Simulation summary

Task: estimate the optB88-vdW//r²SCAN+rVV10 result for Mo(CO)6 adsorbed on a full inhibitor layer of trimethoxy(propyl)silane (bound by Si(nPr)(OMe)3 + H* → SiC5H13O2* + CH4O; 2.8 per nm²), less one molecule per cell, on amorphous SiO2 with 4.1 OH per nm² (1.45 nm² cell) (remark: not checked against measurements; one patch of a glass that a learned potential made; the slab has a lower form).
Answer: molecular adsorption energy (negative if bound) -0.93 eV

Task: estimate the rev-vdW-DF2//r²SCAN+rVV10 result for HfCl4 adsorbed on a full inhibitor layer of benzotriazole (bound by benzotriazole → C6H4N3* + ½ H2; 4.7 per nm²), less one molecule per cell, on Cu (111), bare (1.48 nm² cell) (remark: not checked against measurements; the inhibitors move aside, over an unknown barrier).
Answer: molecular adsorption energy (negative if bound) -1.07 eV

Task: estimate the optB88-vdW//r²SCAN+rVV10 result for Mo(CO)6 adsorbed on a full inhibitor layer of butanoic acid (bound by nPrCOOH + OH* → C4H7O2* + H2O; 4.5 per nm²), less one molecule per cell, on amorphous Al2O3 with 7.2 OH per nm² (1.11 nm² cell) (remark: not checked against measurements; one patch of a glass that a learned potential made; the reference layer relaxed to a lower form; the slab has a lower form).
Answer: molecular adsorption energy (negative if bound) -1.10 eV

Task: estimate the optB88-vdW//r²SCAN+rVV10 result for chlorotrimethylsilane adsorbed on W (110), bare (1.13 nm² cell) (remark: not checked against measurements).
Answer: molecular adsorption energy (negative if bound) -0.73 eV

Q: What does r²SCAN+rVV10 give for tetrakis(ethylmethylamido)hafnium adsorbed on a full inhibitor layer of trimethoxy(propyl)silane (bound by Si(nPr)(OMe)3 → SiC6H15O3* + ½ H2; 1.9 per nm²) on Ru (0001), bare (1.57 nm² cell) (remark: not checked against measurements)?
A: The molecular adsorption energy (negative if bound) is -0.91 eV.

Q: What does rev-vdW-DF2//r²SCAN+rVV10 give for TiCl4 adsorbed on clean TiN(100) (1.16 nm² cell) (remark: not checked against measurements)?
A: The molecular adsorption energy (negative if bound) is -3.84 eV.

Q: What does ωB97M-V//r²SCAN+rVV10 give for (cyclopentadienyl)tris(dimethylamido)hafnium adsorbed on a full inhibitor layer of butanoic acid (bound by nPrCOOH + NH2* → C4H7O2* + NH3; 4.3 per nm²) on amorphous Si3N4 with 4.3 NH2 and 4.3 NH per nm² (1.16 nm² cell) (remark: not checked against measurements; one patch of a glass that a learned potential made; the slab has a lower form)?
A: The molecular adsorption energy (negative if bound) is -1.02 eV.

Task: estimate the r²SCAN+rVV10 result for H2O adsorbed on a full inhibitor layer of trimethoxy(propyl)silane (bound by Si(nPr)(OMe)3 + H* → SiC5H13O2* + CH4O; 2.5 per nm²) on amorphous HfO2 surface with an OH density of 6.7 nm⁻² (1.19 nm² cell) (remark: this method missed its lab check on layers' densities and losses; one patch of a glass that a learned potential made).
Answer: molecular adsorption energy (negative if bound) -0.73 eV